DFT results

- bilayer of SnSSe (S-Sn-Se from the bottom) sliding from AbC AcB to AbC BaC stacking, sites lettered from the bottom, anions in capitals: HSE06-D3(BJ) on r2SCAN+rVV10 geometries (remark: not checked against measurements) change in electrostatic potential difference across the slab (vacuum above minus vacuum below) -25.6 mV, 2D ferroelectric polarization (half the magnitude of the out-of-plane dipole change per area on switching) 0.113 pC/m